crystal  system  functional  remark  change in E_ads with respect to the pristine surface (positive = less strongly bound) [eV]
Al(CH3)3 adsorbed on the Mo(110) surface precovered with 7.1 × 10^14 F atoms/cm²  surface cell area 1.12 nm²  rev-vdW-DF2  this method missed its lab check on clean surfaces; the layer rearranges into a higher form than its reference, and a lower one may exist; an adsorbed state may be short-lived  0.39
atomic O adsorbed on Ru(0001) precovered with 1.3 (Cp) per nm²  1.59 nm² cell  optB88-vdW//rev-vdW-DF2  the same calculation in rev-vdW-DF2 missed its lab check on clean surfaces; the clean surface's cell may differ in width  0.01